DFT results

| crystal | system | theory | electron affinity [eV] |
|---|---|---|---|
| α-cristobalite GeO₂ | (001) surface, 7.3 Å film | HSE06@PBE | 5.62 |